Computed values

Q: What does r²SCAN give for Mn2PdAu2 (space group C2/m)?
A: The resistivity–mean free path product along the worst axis is 24.5 ×10⁻¹⁶ Ω m².

Q: What does r²SCAN give for Mg6PdSb2 (space group P-62m)?
A: The shear modulus is 20.7 GPa, the tensile modulus is 55.0 GPa, the ν is 0.33, the crystallographic density D_x is 4.17 g/cc, the modulus of hydrostatic compression is 53.1 GPa and the universal anisotropy index (5G_V/G_R + K_V/K_R − 6) is 0.11.